Within r2SCAN, orthorhombic VRhIr (space group Cmcm, #63) is found to have a mean Bader atomic volume of vanadium of 9.0 Å3, a mean Bader atomic volume of rhodium of 14.7 Å3 and a mean Bader atomic volume of iridium of 17.1 Å3.
BaMg2Sb2 (space group Pnma) was studied in r²SCAN+rVV10, where its mean Bader atomic volume of barium equals 30.7 Å3, its mean Bader atomic volume of magnesium equals 7.6 Å3 and its mean Bader atomic volume of antimony equals 55.4 Å3.
trigonal RbAl(SeO4)2 (space group P-3m1, #164) was studied in r2SCAN, where its mean Bader atomic volume of rubidium equals 26.3 Å3, its mean Bader atomic volume of aluminum equals 3.2 Å3, its mean Bader atomic volume of selenium equals 8.2 Å3 and its mean Bader atomic volume of oxygen equals 16.6 Å3.
orthorhombic Ca3Rh4P4 (space group Immm, #71) was studied in r2SCAN, where its mean Bader atomic volume of calcium equals 12.6 Å3, its mean Bader atomic volume of rhodium equals 19.6 Å3 and its mean Bader atomic volume of phosphorus equals 18.7 Å3.
orthorhombic CsHSi2O5 (space group Pnma, #62) was studied in r2SCAN, where its mean Bader atomic volume of cesium equals 38.0 Å3, its mean Bader atomic volume of hydrogen equals 1.1 Å3, its mean Bader atomic volume of silicon equals 2.8 Å3 and its mean Bader atomic volume of oxygen equals 18.5 Å3.
tetragonal Mn2GaGe (space group I4mm, #107) was studied in r2SCAN, where its mean Bader atomic volume of manganese equals 12.9 Å3, its mean Bader atomic volume of gallium equals 17.4 Å3 and its mean Bader atomic volume of germanium equals 19.4 Å3.
Ra3Zr2S7 (space group I4/mmm) was studied in r²SCAN+rVV10, where its mean Bader atomic volume of radium equals 31.1 Å3, its mean Bader atomic volume of zirconium equals 12.0 Å3 and its mean Bader atomic volume of sulfur equals 30.3 Å3.
Within r2SCAN, Ca2YSbO6 (space group R-3) is found to have a mean Bader atomic volume of calcium of 12.4 Å3, a mean Bader atomic volume of yttrium of 12.2 Å3, a mean Bader atomic volume of antimony of 8.8 Å3 and a mean Bader atomic volume of oxygen of 14.7 Å3.
Within r²SCAN+rVV10, K2Mg2Se2S (space group C2/m) is found to have a mean Bader atomic volume of potassium of 22.4 Å3, a mean Bader atomic volume of magnesium of 6.5 Å3, a mean Bader atomic volume of selenium of 47.9 Å3 and a mean Bader atomic volume of sulfur of 39.0 Å3.
monoclinic La4SiPSe2 (space group P2/m, #10) was studied in r²SCAN+rVV10, where its mean Bader atomic volume of lanthanum equals 23.3 Å3, its mean Bader atomic volume of silicon equals 35.2 Å3, its mean Bader atomic volume of phosphorus equals 33.1 Å3 and its mean Bader atomic volume of selenium equals 34.2 Å3.
Within r²SCAN+rVV10, Na3Sn4Cl12 (space group Im-3) is found to have a mean Bader atomic volume of sodium of 10.8 Å3, a mean Bader atomic volume of tin of 20.3 Å3 and a mean Bader atomic volume of chlorine of 34.5 Å3.
cubic Cs2NaMoBr6 (space group Fm-3m, #225) was studied in r²SCAN+U+rVV10, where its mean Bader atomic volume of cesium equals 38.5 Å3, its mean Bader atomic volume of sodium equals 9.0 Å3, its mean Bader atomic volume of molybdenum equals 15.1 Å3 and its mean Bader atomic volume of bromine equals 37.6 Å3.
triclinic C10H10Cl6OZr (space group P-1, #2) was studied in r²SCAN+rVV10, where its mean Bader atomic volume of zirconium equals 11.6 Å3, its mean Bader atomic volume of hydrogen equals 6.3 Å3, its mean Bader atomic volume of carbon equals 10.0 Å3, its mean Bader atomic volume of oxygen equals 15.4 Å3 and its mean Bader atomic volume of chlorine equals 31.8 Å3.
melilite-type Eu2Be2SiO7 was studied in r2SCAN, where its mean Bader atomic volume of europium equals 14.8 Å3, its mean Bader atomic volume of beryllium equals 1.4 Å3, its mean Bader atomic volume of silicon equals 2.7 Å3 and its mean Bader atomic volume of oxygen equals 13.8 Å3.
monoclinic Ir2Zn3Ga (space group C2/c, #15) was studied in r2SCAN, where its mean Bader atomic volume of iridium equals 20.8 Å3, its mean Bader atomic volume of zinc equals 14.1 Å3 and its mean Bader atomic volume of gallium equals 14.2 Å3.
Within r2SCAN, orthorhombic Sc8CoSn2 (space group Immm, #71) is found to have a mean Bader atomic volume of scandium of 15.2 Å3, a mean Bader atomic volume of cobalt of 36.0 Å3 and a mean Bader atomic volume of tin of 42.1 Å3.
Within r2SCAN, trigonal Y2CuGa3 (space group P3m1, #156) is found to have a mean Bader atomic volume of yttrium of 16.0 Å3, a mean Bader atomic volume of copper of 19.0 Å3 and a mean Bader atomic volume of gallium of 22.5 Å3.
Within r2SCAN, monoclinic Mg3Pd6Cu (space group P2_1/m, #11) is found to have a mean Bader atomic volume of magnesium of 5.4 Å3, a mean Bader atomic volume of palladium of 20.3 Å3 and a mean Bader atomic volume of copper of 12.0 Å3.
Within r2SCAN, tetragonal Mg3InGa12 (space group P4/mmm, #123) is found to have a mean Bader atomic volume of magnesium of 6.3 Å3, a mean Bader atomic volume of indium of 21.1 Å3 and a mean Bader atomic volume of gallium of 21.2 Å3.
Within r²SCAN+rVV10, monoclinic Ba6Bi2SbAt3 (space group C2/m, #12) is found to have a mean Bader atomic volume of barium of 32.0 Å3, a mean Bader atomic volume of bismuth of 62.7 Å3, a mean Bader atomic volume of antimony of 60.6 Å3 and a mean Bader atomic volume of astatine of 62.9 Å3.
Within r2SCAN, orthorhombic ordered Cu2Se2.5S0.5 (space group Pmmn, #59) is found to have a mean Bader atomic volume of copper of 12.6 Å3, a mean Bader atomic volume of selenium of 24.2 Å3 and a mean Bader atomic volume of sulfur of 21.5 Å3.
monoclinic C10H6Cl4O2P2 (space group P2_1, #4) was studied in r²SCAN+rVV10, where its mean Bader atomic volume of carbon equals 11.3 Å3, its mean Bader atomic volume of hydrogen equals 6.1 Å3, its mean Bader atomic volume of phosphorus equals 5.2 Å3, its mean Bader atomic volume of oxygen equals 18.2 Å3 and its mean Bader atomic volume of chlorine equals 31.4 Å3.
Within r2SCAN, monoclinic Sr2NiZn2 (space group C2/m, #12) is found to have a mean Bader atomic volume of strontium of 22.0 Å3, a mean Bader atomic volume of nickel of 25.1 Å3 and a mean Bader atomic volume of zinc of 29.8 Å3.
triclinic PdAu2F6 (space group P-1, #2) was studied in r²SCAN+rVV10, where its mean Bader atomic volume of palladium equals 16.3 Å3, its mean Bader atomic volume of gold equals 18.2 Å3 and its mean Bader atomic volume of fluorine equals 12.2 Å3.